compound & symmetry & system & theory & result \\
\hline
alpha-quartz germanium oxide & P3121, No. 152 & defect pair of Al substituting for Ge and Si substituting for Ge & DFT-HSE06 & transition level above valence band (+1/0) 0.45 eV; transition level below conduction band (+1/0) 5.02 eV; transition level above valence band (0/-1) 1.49 eV; transition level below conduction band (0/-1) 3.97 eV \\
SnGeS3 & P21/c, No. 14 & interstitial H & DD-RSH-CAM & transition level above valence band (+1/-1) 1.39 eV; transition level below conduction band (+1/-1) 1.06 eV \\
PtP2S6(001) surface & C2, No. 5 & terminated by 3 S, with P beneath & r2SCAN+rVV10 & outer atoms move out from slab middle (S) 0.01 Å \\
Sc2FeZnC(001) surface & P4/mmm, No. 123 & terminated by half a plane of FeZn, with Sc2C beneath & DFT-r2SCAN & surface energy 2.0 J/m² \\